First-principles data

formula & space group & theory & result \\
\hline
ScOs2 & P63/mmc & r2SCAN & r2SCAN resistivity of a square wire of width 8 nm at room temperature 38.2 uOhm cm \\
Mg$_{2}$HfIr$_{2}$Ag & P4/mmm, tetragonal & r2SCAN & density 11.91 g/cm³; energy above the convex hull of competing phases 40 meV per atom; cohesive energy E$_{c}$ 5.14 eV/atom; density of states at the Fermi level 0.23 per eV per atom \\
NiBeSi & F$\bar{4}$3m, cubic & anisotropic Eliashberg theory in r2SCAN & anisotropic Eliashberg T$_{c}$ (r2SCAN) 10.5 K \\
MnFeF$_{5}$ & C2/c, monoclinic & derived from displacements and Berry phases for the dielectric response (r2SCAN+U) & lowest polar phonon frequency 68 cm^-1 \\
Be$_{3}$Hf$_{2}$O$_{7}$ & P$\bar{4}$2$_{1}$m, tetragonal & r2SCAN & magnetic moment per atom 0.00 μB/atom \\
Na$_{4}$AgAlTe$_{4}$ & Pbca, orthorhombic & r2SCAN+rVV10 & bulk elastic modulus 19 GPa \\
MgSiSe3 & Cm & r2SCAN & formation energy from the elements -0.79 eV/atom \\
ThMo$_{2}$O$_{6}$ & Pnma, orthorhombic & r2SCAN+U & density 7.44 g/cm³; energy above the convex hull of competing phases 84 meV per atom \\